DFT results

At the r²SCAN+rVV10 level, the etch step (*O)3Si(OH) + HF(g) → (*O)2SiF(OH) + *OH (HF breaking the Si-O back bond) on trimethylsilylated amorphous SiO₂ (2.1 OSi(CH3)3 nm⁻², 2.1 OH nm⁻²) (at the Si that starts bonded to O at 1.60, O at 1.61, O at 1.62 and O at 1.65 Å, whose 1.60 Å bond breaks, 1.45 nm² cell) (remark: one patch of a glass that a learned potential made; one site of one small amorphous model) shows a zero-point energy correction to the barrier relative to the adsorbed reactant of -0.05 eV, a zero-point correction to the barrier measured from the separated reactants of 0.04 eV, a ZPE correction to E_ads (before reaction) of 0.09 eV and a zero-point energy correction to the reaction energy relative to the separated reactants of 0.12 eV.
At the r²SCAN+rVV10 level, the etch step (*Ge)(*GeH)(*Si)SiH + HF(g) → (*Ge)(*GeH)SiHF + *SiH (HF breaking the Si-Si back bond) on Si0.5Ge0.5(100)-(2×1), with one H on each dimer atom (at the Si that starts bonded to H at 1.49, Si at 2.36, Ge at 2.40 and Ge at 2.45 Å, whose 2.36 Å bond breaks, 1.22 nm² cell) (remark: one random arrangement of the alloy) shows a zero-point energy correction to the barrier relative to the adsorbed reactant of -0.13 eV, a zero-point correction to the barrier measured from the separated reactants of -0.08 eV, a ZPE correction to E_ads (before reaction) of 0.05 eV and a zero-point energy correction to the reaction energy relative to the separated reactants of 0.03 eV.
At the r²SCAN+rVV10 level, the etch step (*Si)3SiF + HF(g) → (*Si)2SiF2 + *SiH (HF breaking the Si-Si back bond) on (111) surface of silicon with one H atop every top-layer Si atom (1.15 nm² cell) shows a ZPE correction to the activation energy from the adsorbed state of -0.14 eV, a ΔZPE‡ (separated reactants → TS) of -0.08 eV, a zero-point energy correction to the pre-reaction adsorption energy of 0.07 eV and a ZPE correction to the reaction energy (separated reactants → product) of 0.03 eV.
According to r²SCAN+rVV10, the reaction SiHCl3(g) → SiCl3* + H* (dissociative adsorption) at two bonded surface atoms (bare Ge and bare Ge) on H-terminated Ge(110) except at the reaction site (1.36 nm² cell) has a ZPE correction to the activation barrier, relative to the adsorbed state of -0.04 eV, a difference in zero-point energy between the transition state and the separated reactants of -0.03 eV, a ΔZPE_ads before reaction of 0.01 eV and a ZPE correction to the reaction energy, separated reactants → product of 0.01 eV.
According to r²SCAN+rVV10, the reaction Ru(dmbd)(CO)3 → Ru(dmbd)(CO)2* + CO (neutral ligand's displacement; dmbd = 2,3-dimethylbutadiene) on hydroxylated α-Al₂O₃(0001) with 15.3 bridging OH/nm² (1.37 nm² cell) has a ZPE correction to the activation barrier, relative to the adsorbed state of -0.06 eV, a difference in zero-point energy between the transition state and the separated reactants of -0.06 eV, a ΔZPE_ads before reaction of 0.00 eV and a change in zero-point energy from the separated reactants to the separated products of -0.09 eV.
According to r²SCAN+rVV10, the reaction MoO2Cl2 → MoO2Cl* + Cl* (dissociative adsorption) on pristine wurtzite ZnO(101̄0) (1.34 nm² cell) has a ZPE correction to the activation barrier, relative to the adsorbed state of 0.00 eV, a difference in zero-point energy between the transition state and the separated reactants of 0.02 eV, a ΔZPE_ads before reaction of 0.02 eV and a ZPE correction to the reaction energy, separated reactants → product of 0.03 eV.
At the r²SCAN+rVV10 level, the reaction O-H* + Si2Cl6 → O-Si(SiCl3)Cl2* + HCl (first ligand exchange; SiCl3 = trichlorosilyl) on amorphous InGaZnO₄ surface with an OH density of 6.9 nm⁻² (1.16 nm² cell) (remark: a more strongly bound state lies off this path; one patch of a glass that a learned potential made) shows a ZPE correction to the activation barrier, relative to the adsorbed state of -0.02 eV and a ΔZPE_ads before reaction of 0.03 eV.
According to r²SCAN+rVV10, the ligand transfer F* + HI → I* + HF, which hands I to a top Ga atom (originally bonded to 3 F and 2 O) on fluorinated β-Ga₂O₃(010), θ(F) = 11.6 nm⁻² (1.37 nm² cell) (remark: the saddle covers only a later part of the step; the saddle may be that of another motion; the surface is metastable, as it has a lower form) has a ZPE(TS) − ZPE(IS), with IS the start of the reaction path of 0.04 eV and a ΔZPE‡ (separated reactants → TS) of 0.11 eV.
At the r²SCAN+rVV10 level, the reaction H* + H* → H2(g) (recombinative desorption) at two neighbouring top atoms (Si-H and Si-H) on H-terminated 4H-SiC(0001) (0.98 nm² cell) shows a ΔZPE‡ of -0.15 eV and a zero-point energy correction to the reaction energy to the separated products of -0.21 eV.
At the r²SCAN+rVV10 level, the reaction O-Zr(C5H5)(NMe2)2* + O3 → O-Zr(NMe2)2(C5H5O3)* (oxidant's insertion; following O-H* + ZrCp(NMe2)3 → O-Zr(C5H5)(NMe2)2* + HNMe2; the grafted Zr is bonded to two O of the surface) on hydroxylated monoclinic ZrO₂(1̄11) surface with a bridging OH density of 4.5 nm⁻² (1.33 nm² cell) (remark: an electron probably moves on adsorption; the surface has already gained unpaired spins) shows a ZPE correction to the activation barrier, relative to the adsorbed state of 0.00 eV and a ΔZPE_ads before reaction of 0.05 eV.
At the r²SCAN+rVV10 level, the ligand transfer F* + CCl4 → Cl* + CFCl3, which hands Cl to a top Zr atom (originally bonded to 6 F) on β-ZrF4(100) (1.54 nm² cell) shows a ZPE correction to the activation energy from the adsorbed state of -0.01 eV, a ΔZPE‡ (separated reactants → TS) of 0.02 eV, a zero-point energy correction to the pre-reaction adsorption energy of 0.03 eV and a ΔE_ZPE for the reaction, from isolated reactants to isolated products of 0.02 eV.
According to r²SCAN+rVV10, the etch step PF3(g) → F (on 1 Hf) + PF2 (on 2 Hf and 1 O) (PF3 breaking its P-F bond) on bare m-HfO₂(1̄11) surface (1.31 nm² cell) (remark: the path starts from an adduct; the saddle covers only a later part of the step) has a ZPE correction to the activation energy from the adsorbed state of -0.01 eV.
According to r²SCAN+rVV10, the reaction NH3(g) → NH2* + H* (dissociative adsorption; NH2 goes to the Ga atom and H to the N atom) at two top atoms that surface each other across a trough (bare Ga and bare N) on clean GaN(101̄0) surface (1.32 nm² cell) has a ZPE correction to the activation barrier, relative to the adsorbed state of -0.14 eV, a difference in zero-point energy between the transition state and the separated reactants of -0.02 eV, a ΔZPE_ads before reaction of 0.12 eV and a ZPE correction to the reaction energy, separated reactants → product of 0.06 eV.
At the r²SCAN+rVV10 level, the reaction SiH4(g) + H* → SiH3* + H2(g) (exchange with a surface group; the molecule's H atom bonds to the surface group's H atom, and the rest of the molecule stays on the surface) at a surface P atom on H:InP(001)-2×2 (one H on each dimer, 1.39 nm² cell) shows a ZPE correction to the activation barrier, relative to the adsorbed state of -0.08 eV, a difference in zero-point energy between the transition state and the separated reactants of -0.04 eV, a ΔZPE_ads before reaction of 0.04 eV and a change in zero-point energy from the separated reactants to the separated products of -0.11 eV.
At the r²SCAN+rVV10 level, the reaction N-H* + Si(nPr)Cl3 → N-Si(nPr)Cl2* + HCl (first ligand exchange) on (0001) surface of β-Si₃N₄ covered by 6.0 NH₂ and 6.0 NH per nm² (1.50 nm² cell) shows a ZPE correction to the activation barrier, relative to the adsorbed state of 0.02 eV, a difference in zero-point energy between the transition state and the separated reactants of 0.05 eV and a ΔZPE_ads before reaction of 0.03 eV.
At the r²SCAN+rVV10 level, the etch step *RuO + *F → RuOF(g) (the Ru is an adatom, and takes F from the terrace) on Ru(0001) with a terrace F density of 1.0 per nm² (1.01 nm² cell) (remark: the saddle may be that of another motion) shows a zero-point energy correction to the barrier height of -0.02 eV.